Simulation summary

GGA-PBEsol gives the band of the symmetric Ir-O stretch of OH bonded to two Ir (one mode per cell) at the reacting site after the step Ru(EtCp)2 → C14H17Ru* + H* (Ru(EtCp)2 dissociates at a C-H bond of an ethyl's CH3) on O/Ir(111) at θ = 1/4 ML, fcc hollow sites, (2×2) (1.0 nm² per periodic cell) (remark: not checked against measurements; the product may have lower forms) a surface-normal component of the infrared intensity per cell of 0.0 km/mol.